PBEsol on HSE06 geometries predicts that the (C(N)–Va(N)) defect complex in β-silicon nitride (charge -1, spin 1/2, on the N site with 3 Si at a mean 1.73 Å and the N site with 3 Si at a mean 1.74 Å, about Cs symmetry, nucleus: N with 3 Si at 1.73 to 1.74 Å, 4.16 Å from the atom with the most spin, mean of 2 alike) has an isotropic hyperfine parameter A_iso of ¹⁴N of 2.64 MHz, an axial part b of the ¹⁴N hyperfine interaction (A∥ = a_iso + 2b) of 0.21 MHz, a ¹⁴N nuclear quadrupole coupling constant of -2.19 MHz and a spin density integrated over the atom's Voronoi cell of 0.005 electrons.